Within transition-state theory on r2SCAN+rVV10 (no better than guessing on published processes), the initial uptake of bis(ethylcyclopentadienyl)ruthenium after the inhibitor benzaldehyde (100 Pa; a layer with a one-molecule gap in each cell wherever it stays) on Ru(0001) (bare) against a-Si₃N₄ terminated by NH₂ at 4.3 per nm² and NH at 4.3 per nm² (precursor at 10 Pa) (remark: this method missed its lab check on sticking probabilities; first steps on ideal surfaces, not a film's selectivity; one patch of a glass that a learned potential made; the slab has a lower form; this approach missed its lab check on selectivity; uptake on Ru(0001) may be too high; uptake on Si3N4 is rough) is found to have a log10(R_Ru(0001)/R_Si₃N₄) for uptake at 150 °C of 24.2, a log10(R_Ru(0001)/R_Si₃N₄) for uptake at 250 °C of 20.6 and a log10(R_Ru(0001)/R_Si₃N₄) for uptake at 350 °C of 18.1.